DFT results

| compound | space group | system | functional | result | experiment |
|---|---|---|---|---|---|
| KMnCl3 | Imma | - | r2SCAN+rVV10 | density 2.76 g/cm³; decomposition energy (negative if stable) 7 meV atom⁻¹; cohesion energy 3.62 eV atom⁻¹ | KMnCl3 (tetragonal perovskite): density = 2.67 g/cm³ (flotation in toluene) |
| Mn₄SnSb₃ | P6̄m2 | - | r2SCAN meta-GGA | density 6.82 g/cm³; decomposition energy (negative if stable) 8 meV atom⁻¹; cohesion energy 3.16 eV atom⁻¹; D(E_F) 0.39 per eV per atom | - |
| SbBr₂F | Cm | - | r2SCAN+D4 | density 4.26 g/cm³ | - |
| La₂CuFeO₆ | P2₁/c | - | r2SCAN+U | density 6.92 g/cm³; decomposition energy (negative if stable) -4 meV atom⁻¹ | - |
| NaCaVO₄ | Cmcm | - | r2SCAN meta-GGA | density 3.05 g/cm³; decomposition energy (negative if stable) 13 meV atom⁻¹; cohesion energy 5.59 eV atom⁻¹ | - |
| CeRh₂In | I4/mmm | - | DFT (PBE) | density 9.98 g/cm³; decomposition energy (negative if stable) -1 meV atom⁻¹; cohesion energy 5.16 eV atom⁻¹; D(E_F) 1.35 per eV per atom | - |
| Mg₃MnS₄ | Pm3̄m | - | r2SCAN meta-GGA | density 3.03 g/cm³; decomposition energy (negative if stable) 11 meV atom⁻¹; cohesion energy 4.05 eV atom⁻¹ | - |
| FeRhSb | F4̄3m | - | r2SCAN meta-GGA | density 8.44 g/cm³; decomposition energy (negative if stable) 123 meV atom⁻¹; cohesion energy 4.45 eV atom⁻¹; D(E_F) 0.39 per eV per atom | - |
| K2Hg5Cl12 | F-43m | - | r2SCAN+rVV10 | density 3.90 g/cm³; decomposition energy (negative if stable) 201 meV atom⁻¹; cohesion energy 2.07 eV atom⁻¹ | - |
| CdP₄ | P2₁/c | - | r2SCAN+rVV10 | density 3.85 g/cm³; decomposition energy (negative if stable) -30 meV atom⁻¹; cohesion energy 3.24 eV atom⁻¹ | density = 3.9 g/cm³ (monoclinic) |
| MnRh2S4 | Fd-3m | - | r2SCAN meta-GGA | density 5.15 g/cm³; cohesion energy 4.48 eV atom⁻¹ | - |
| Sc₂Mg₅Pt₅Sn₃ | C2 | - | DFT (PBE) | density 7.91 g/cm³; decomposition energy (negative if stable) 72 meV atom⁻¹; cohesion energy 4.27 eV atom⁻¹; D(E_F) 0.55 per eV per atom | - |
| BaAuBi | P6₃/mmc | - | r2SCAN meta-GGA | density 9.10 g/cm³; cohesion energy 3.51 eV atom⁻¹; D(E_F) 0.04 per eV per atom | - |
| ScTiNi₂Ga₂ | P6₃/mmc | - | r2SCAN meta-GGA | density 6.55 g/cm³; cohesion energy 4.55 eV atom⁻¹; D(E_F) 0.424 per eV per atom | - |
| CsCdBr3 | P63/mmc | - | r2SCAN+rVV10 | density 4.79 g/cm³; decomposition energy (negative if stable) -19 meV atom⁻¹; cohesion energy 2.81 eV atom⁻¹ | density = 4.77 g/cm³ (hexagonal) |
| Sr₃Co₂O₅Cl₂ | Ccce | - | r2SCAN+U+rVV10 | density 4.85 g/cm³ | - |
| SrRu₂Si₂ | I4/mmm | spin-paired calculation | DFT (PBE) | density 6.22 g/cm³; cohesion energy 5.51 eV atom⁻¹; D(E_F) 0.39 per eV per atom | - |
| CsCl-type LuPd | Pm3̄m | - | r2SCAN meta-GGA | density 11.72 g/cm³; decomposition energy (negative if stable) 7 meV atom⁻¹; cohesion energy 5.16 eV atom⁻¹; D(E_F) 0.52 per eV per atom | - |
| KBeP | P6₃/mmc | - | r2SCAN meta-GGA | density 2.11 g/cm³; cohesion energy 3.24 eV atom⁻¹ | - |
| ordered Na₀.₅Li₀.₅CrF₃ | Pc | - | r2SCAN meta-GGA | density 3.34 g/cm³; cohesion energy 4.30 eV atom⁻¹ | - |
| Na₅Co₂F₁₂ | P1 | - | r2SCAN+U | density 3.25 g/cm³ | - |
| KMn₅O₁₀ | C2/m | - | r2SCAN+U | density 3.33 g/cm³; decomposition energy (negative if stable) 48 meV atom⁻¹ | - |
| NaYNiRuO₆ | P2₁ | - | r2SCAN+U | density 5.53 g/cm³ | - |
| ZrTlB | P6₃/mmc | - | r2SCAN meta-GGA | density 9.95 g/cm³; cohesion energy 5.17 eV atom⁻¹; D(E_F) 0.32 per eV per atom | - |